First-principles data

Compound & Space group & Method & Result \\
\hline
Rb$_2$HgUCl$_6$ & P2$_1$/m & r2SCAN+rVV10 & mercury electric field gradient (V$_{zz}$) -3.60 ×10²¹ V/m²; η$_Q$(Hg) 0.06; abs(C$_Q$) for Hg 33.7 MHz; highest NQR transition frequency for Hg 16.9 MHz \\
Pd$_4$Pt$_4$Ag & I4/mmm & r2SCAN & silver electric field gradient (V$_{zz}$) 0.41 ×10²¹ V/m² \\
Na$_6$AuF$_{12}$ & P$\bar{1}$ & r2SCAN & gold electric field gradient (V$_{zz}$) -1.01 ×10²¹ V/m²; η$_Q$(Au) 0.57; abs(C$_Q$) for Au 13.4 MHz; highest NQR transition frequency for Au 7.07 MHz \\
Cu$_3$Au$_2$Zn$_8$ & Cmmm & r2SCAN & gold electric field gradient (V$_{zz}$) -14.9 ×10²¹ V/m²; η$_Q$(Au) 0.33; abs(C$_Q$) for Au 197 MHz; highest NQR transition frequency for Au 100 MHz \\
Ir2TaIn & P4/mmm & r2SCAN & iridium electric field gradient (V$_{zz}$) 9.91 ×10²¹ V/m²; η$_Q$(Ir) 0.00; abs(C$_Q$) for Ir 196 MHz; highest NQR transition frequency for Ir 97.8 MHz; tantalum electric field gradient (V$_{zz}$) 2.42 ×10²¹ V/m² \\
La$_3$IrIn$_2$ & Cmmm & r2SCAN & iridium electric field gradient (V$_{zz}$) 22.8 ×10²¹ V/m²; η$_Q$(Ir) 0.52; abs(C$_Q$) for Ir 450 MHz; highest NQR transition frequency for Ir 235 MHz \\
CaPt$_2$B & P6$_2$22 & r2SCAN & platinum electric field gradient (V$_{zz}$) 25.0 ×10²¹ V/m²; η$_Q$(Pt) 0.82 \\
Ca2GaBiSb & Pmmn & r2SCAN+rVV10 & calcium electric field gradient (V$_{zz}$) 0.72 ×10²¹ V/m²; η$_Q$(Ca) 0.49; abs(C$_Q$) for Ca 0.712 MHz; highest NQR transition frequency for Ca 0.149 MHz; bismuth electric field gradient (V$_{zz}$) -51.6 ×10²¹ V/m²; η$_Q$(Bi) 0.07 \\